## amorphous InGaZnO4 with a low mass density of 4.75 g cm⁻³, O atom (neighbours Zn at 1.96 Å (which has 4 O), In at 2.28 Å (5 O), In at 2.30 Å (6 O), In at 2.31 Å (3 O); 3.04 Å from the defect) at an O vacancy holding one H (charge -1; as H on metal; the missing O was bonded to 2 In and 1 Zn; nearest metals In at 1.4 Å, In at 2.4 Å, Zn at 2.6 Å, Ga at 3.1 Å and In at 3.7 Å)
LAK ΔSCF on r²SCAN geometries results
remark: not checked against measurements; a learned potential made the glass; metals trap two of the electrons, and in HSE06 such forms are almost never as stable as charge +1; without the cell's charged background, about 0.2 eV higher per unit of positive charge
core-level O 1s binding-energy shift (relative to its element's mean in the defect-free film): -0.86 eV